| compound | space group | case | theory | remark | result |
|---|---|---|---|---|---|
| a-InGaZnO4 | - | Ga atom (bonded to 5 O; 3.28 Å from the defect) at an O vacancy holding two H (charge 0; as two H on metals; the missing O was bonded to 2 In and 1 Ga; nearest metals In at 2.0 Å, Ga at 2.0 Å, In at 2.9 Å, Ga at 3.6 Å and Ga at 3.9 Å) | LAK on r2SCAN geometries | such values missed their lab check; a learned potential made the glass; includes a lasting rearrangement of the glass | ⁷¹Ga NMR quadrupolar coupling parameter C_Q 13.1 MHz |
| one Ru atom adsorbed on 4% biaxially tensile-strained free-standing pristine monolayer h-BN | - | adsorbed state, 72-atom supercell of the sheet | HSE06+rVV10 on r2SCAN+rVV10 geometries | - | highest occupied molecular orbital (HOMO) energy with respect to the vacuum on the atom's side of the sheet -4.99 eV; energy of the lowest unoccupied state referenced to the atom-side vacuum level -2.52 eV |
| tetragonal (P42/nmc) ZrO2 with Ti on 6.25% of the cation sites | - | clamped to the polar phase's (001) plane at -2% biaxial strain, in its own lowest orientation, one quasi-random Zr30Ti2O64 cell | r2SCAN+rVV10 | - | Bader charge of Ti (average) 2.33 e; Bader charge of Zr (average) 2.69 e; Bader charge of O (average) -1.33 e |
| gas-phase electron-impact dissociative ionization MoBr3 + e⁻ → Br⁺ + MoBr2 + 2e⁻ | - | - | r2SCAN-D4//ωB97X-D3(BJ) | not checked against measurements | thermodynamic threshold (T = 0 K) 15.24 eV |
| tetragonal Al3Zr (zirconium trialuminide) | I4/mmm, no. 139 | anti-site disordering, D0_23 structure, long-range order parameter S = 0.74 (1 = ordered, 0 = random) | DFT (PBEsol) | - | typical Zr–Zr NN distance 3.06 angstrom; typical shortest Zr–Al distance for each Zr atom 2.82 angstrom; typical Al–Al NN distance 2.79 angstrom |
| an extra Mo atom in amorphous In2O3 | - | Fermi level at mid-gap | r2SCAN+rVV10 on r2SCAN geometries | not checked against measurements; a learned potential made the glass; the cell was lower at charge +5, which isn't counted | thermodynamically stable charge state 6 e |
| clean Ge(100)-p(2×2) surface with asymmetric dimers | - | surface Ge atom (bonded to 3 Ge, and to N of the adsorbate; 0.7 Å below the adsorbate-free surface's top heavy atom) beside intact adsorbed aniline, surface concentration Γ = 0.78 nm⁻² | r2SCAN on r2SCAN+rVV10 geometries | - | atoms-in-molecules (AIM) charge on Ge in the ground state 0.22 e; Ge Bader charge (core-hole state, incl. hole charge) 0.01 e |
| gas-phase RhCl(PF3)2···AlH(CH3)2 adduct formed prior to ligand exchange to RhH(PF3)2 and Al(CH3)2Cl | - | 2S+1 = 1 | PW6B95-D3(BJ)//ωB97X-D3(BJ) | not checked against measurements | ΔH_298 with respect to the isolated reactants -166.4 kJ mol⁻¹ |
| interstitial oxygen in amorphous Ga2O3 | - | site whose q = 0 relaxed structure is a peroxide, Ga–O distances 1.95 and 2.01 Å to one O and 2.02 and 2.13 Å to its partner, n-type limit with EF at the CBM, ½O2 reservoir | HISS | a learned potential made the glass; not checked against measurements, and a related check on crystals missed; one site in one model | formation energy at charge 0 1.42 eV; formation energy at charge -2 -2.44 eV |
| amorphous oxide with a metal composition of In:Ga:Zn = 1:3:2 | - | Ga atom (neighbours O at 1.82, 1.83, 1.87 and 1.88 Å; nearest metal Ga at 2.91 Å; 4.63 Å from the defect) at an O vacancy (charge +1; the missing O was bonded to 3 Ga; nearest metals Ga at 1.9 Å, Ga at 1.9 Å, Ga at 2.1 Å, Ga at 3.5 Å and Ga at 3.6 Å) | LAK on r2SCAN geometries | a learned potential made the glass; this form is never the stable one in HSE06 | s-orbital spin population in the atom's PAW sphere 0.003 electrons; p-orbital spin population in the atom's PAW sphere 0.002 electrons; spin-up minus spin-down d occupation in the atom's PAW sphere 0.001 electrons |
| gas-phase dissociation Ru(allyl)(CO)3 → Ru(CO)3 + allyl | - | - | r2SCAN-D4//ωB97X-D3(BJ) | not checked against measurements | BDE at 0 K 2.52 eV |
| alpha-quartz SiO2 | P3221 | Zr on Si's site next to interstitial H, charge 0, spin 1/2, about C1 symmetry, nucleus: O with 1 H at 0.98 Å, 1 Si at 1.67 Å and 1 Zr at 2.19 Å, 2.19 Å from the atom with the most spin | hybrid DFT (HSE06) | this charge is never the stable one | p-orbital spin population in the atom's PAW sphere 0.003 electrons |
| amorphous In-Zn oxide (In:Zn = 1:3) | - | Zn atom (bonded to 3 O; to 4 O without the defect; 1.54 Å from the defect) at an O vacancy (charge 0; the missing O was bonded to 4 Zn; nearest metals Zn at 1.5 Å, Zn at 1.9 Å, Zn at 2.2 Å, Zn at 2.3 Å and Zn at 3.3 Å) | DFT (r2SCAN) | not checked against measurements; a learned potential made the glass; includes a lasting rearrangement of the glass; with the core hole its sign may differ | initial-state Zn 1s core-level binding energy shift relative to the Zn average in the defect-free film 0.57 eV; initial-state ΔBE(Zn 1s) vs. the same atom without the defect 0.95 eV |
| gaseous SiH2MeCl⁻ | - | doublet, anion of: chloro(methyl)silane | ωB97X-D3(BJ) | the ion is at best metastable | minimum spin population (Hirshfeld) of a terminal hydrogen atom bound to the central silicon 0.02; maximum spin population from Hirshfeld analysis on one lone hydrogen atom attached to the central silicon atom 0.11; sum of Hirshfeld atomic spin populations over the methyl ligand 0.05; Hirshfeld spin on Cl 0.18 |
| cubic LaPt4In | F-43m, no. 216 | DFT-r2SCAN optimised crystal structure | r2SCAN + Boltzmann transport with a constant relaxation time | this method missed its lab check on Hall coefficients for a constant mean free path; the mean Hall coefficient's sign depends on the scattering that is assumed | ordinary RH at 295 K (low-field limit, negative if electron-like) 2.77 ×10⁻¹⁰ m³/C |
| gas-phase MoBr4 + AlH3 ligand-exchange product complex before dissociation into MoHBr3 and AlH2Br | - | spin multiplicity 3 | ωB97X-D3(BJ) | - | Mo-Br bond length (bond that breaks during the reaction) 4.11 angstrom; MBO of the Mo–Br bond that breaks in the reaction 0.02; Al-H bond length (bond that breaks during the reaction) 3.35 angstrom; MBO of the Al–H bond that breaks in the reaction 0.00; r(Mo–H) for the bond made in the reaction 1.65 angstrom; bond order (Mayer) of the Mo–H bond formed on going from reactants to products 0.98 |
| unsupported MgO(100) film (NaCl structure, Fm-3m, 8 cation layers) | - | both in-plane lattice parameters strained by -2%, bare faces | r2SCAN+rVV10 | not checked against measurements | average bond distance in metal layer 1 counting inward from the surface (mean of top and bottom) 2.061 angstrom; average bond distance in metal layer 2 counting inward from the surface (mean of top and bottom) 2.074 angstrom; average bond distance in metal layer 3 counting inward from the surface (mean of top and bottom) 2.071 angstrom; average bond distance in metal layer 4 counting inward from the surface (mean of top and bottom) 2.071 angstrom |
| In-site-doped InP (F-43m) with 3.1×10²⁰ Si atoms per cm³ (1.56% of that sublattice) | - | ordered doping with neutral centers, lattice parameters constrained to undoped r2SCAN+rVV10 values, excluding spin-orbit coupling | DFT (r2SCAN) | not checked against measurements | EF − EC (rigid-band approximation, undoped host at the same electron concentration) 0.819 eV; Fermi-level density of states N(EF) for the same number of electrons in rigid host bands 2.4e+21 per eV per cm³ |
| bare W(110) versus amorphous Si3N4 with 4.3 NH2 and 4.3 NH per nm² | - | initial uptake of HfI4 after the inhibitor bis(dimethylamino)dimethylsilane (100 Pa; a full layer wherever it stays), 10 Pa precursor partial pressure | transition-state theory on r2SCAN+rVV10 (no better than guessing on published processes) | this method missed its lab check on sticking probabilities; first steps on ideal surfaces, not a film's selectivity; one patch of a glass that a learned potential made; the limits are for a further step that takes 1 s or no time; the slab has a lower form; this approach missed its lab check on selectivity; uptake on Si3N4 may be too high; uptake on W(110) is rough | lower limit of log_10[R_uptake(W(110))/R_uptake(Si3N4)] at 150 °C -11.0; lower limit of log_10[R_uptake(W(110))/R_uptake(Si3N4)] at 250 °C -9.8; lower limit of log_10[R_uptake(W(110))/R_uptake(Si3N4)] at 350 °C -8.9; upper limit of the log10 uptake-rate ratio W(110)/Si3N4 at 150 °C -8.0; upper limit of the log10 uptake-rate ratio W(110)/Si3N4 at 250 °C -7.5; upper limit of the log10 uptake-rate ratio W(110)/Si3N4 at 350 °C -7.0 |
| adsorbed Ta(CH3)2(NH3)Cl2 on ε-TaN(10-11) (N termination) | - | - | rev-vdW-DF2 | this method missed its lab check | formation energy (reference states: Ta(s), CH4(g), HCl(g), NH3(g), H2(g)) -4.25 eV |
| Ir | Fm-3m | Al-N pair (Al on Ir's site and interstitial N), 108-site supercell, 3.24 Å apart, sharing 2 host neighbours, N beside 4 Ir | DFT (r2SCAN) | - | shortest N-Ir interatomic distance 1.90 angstrom |
| aqueous half-reaction [Mn(H2O)6]³⁺ + e⁻ ⇌ [Mn(H2O)6]²⁺ | - | - | ωB97M-V/SMD//B3LYP-D4 with no outer waters and a literature proton hydration energy | this method missed its lab check; the method's mean absolute error on like measurements is 0.49 V | standard electrode potential vs SHE 2.62 V |
| AuIn2 | Fm-3m | (001) top surface, current along [110], single crystal with fully diffuse surfaces | r2SCAN + a Boltzmann size-effect model | not checked against measurements; its bulk resistivity comes from a calculation that missed its lab check | ρ(295 K) of a square wire, w = h = 5 nm 31.6 μΩ-cm; ρ(295 K) of a square wire, w = h = 10 nm 19.4 μΩ-cm; ρ(295 K) of a square wire, w = h = 20 nm 13.3 μΩ-cm |
| short-circuited metal-insulator-metal stack (metal: Al(111), insulator: wurtzite Al0.67Sc0.33N(0001)) | - | 8 cation layers thick, ordered alloy with minority cations in zigzag chains, fcc Al strained to match the film, abrupt interfaces, single domain | r2SCAN+rVV10 | not checked against measurements; an electrode reconstructed | Ez in the film (+z along the out-of-plane polarization) 0.9 MV/cm |